Simulation summary

At the DFT-HSE06 level, hafnium indium carbide (Hf2InC) in R-3m shows a calculated band gap of 0.00 eV. When Hf2InC (211 MAX phase, P63/mmc) is measured, the band gap is 0 eV (a metal, no gap).
At the DFT-PBEsol level, CaIrPtSiGe in P21/m (2 + 2 superlattice) shows a DOS within ~0.4 eV of EF of 0.360 states/eV per atom.
At the DFT-r2SCAN level, a two-dimensional (2D) nanosheet of GeP (parallel bilayer, P-on-Ge stacking) shows a calculated band gap of 0.88 eV.
According to DFT-PBEsol, the Pt-Ru compound Pt5Ru in Cmmm has a DOS within ~0.4 eV of EF of 1.441 states/eV per atom.
At the DFT-r2SCAN level, ordered Ba0.5Ca0.5Mg0.75Cd0.25 in Cmm2 (2/2 SL) shows an avg. distance from Ca to its 8 NNs of 3.478 Å.
According to WC, the Ti-Mn-Cr compound Ti4MnCr in Cmmm (1/1 SL) has a DOS within ~0.4 eV of EF of 1.528 states/eV per atom.
According to PET-OMat-S (machine-learned potential), Ti4Sn2CP in P-3m1 (1/1 SL) has an average volume per atom of 16.5 A^3/atom.
At the PBEsol+DMFT level, VRh in Cmmm shows a largest long-lived d-shell local moment in the paramagnetic state of 0.373 Bohr magnetons, a largest instantaneous d-shell magnetic moment of 1.896 Bohr magnetons and a m*/m_band of 1.406.